{"compound": "a shorted capacitor of polar (Pca21) Hf0.5Zr0.5O2 (001) between Ti-ended TiN(111) electrodes", "system": "8 cation planes thick, ordered alloy, rock-salt TiN strained to fit the film, abrupt single-domain model, polarization counted from cubic fluorite, with Zr in place of all the outermost cations at its top interface, polarized toward the top interface, at the interface that the polarization points away from", "method": "r2SCAN+rVV10", "remark": "not checked against measurements", "surface density of contacts between the film's Hf and the electrode's Ti [per nm²]": 12.6, "minimum Hf(film)–Ti(electrode) interatomic distance d_min [Å]": 2.92, "average Hf–Ti contact length (Hf in the film, Ti in the electrode) [Å]": 3.39}